Calculated properties

Compound  Case  Functional  Shortest Al-Al bond length in the cluster [Å]  Shortest interatomic distance to S in the surface [Å]  net spin magnetisation of the cluster by Hirshfeld partitioning [μB]  Energy to detach the cluster from the support with its shape held frozen (positive if bound) [eV]
adsorbed Al5 cluster on the basal plane of monolayer 1T-HfS2  lowest-energy flat-lying configuration  r²SCAN+rVV10  2.58  2.36  0.8  4.04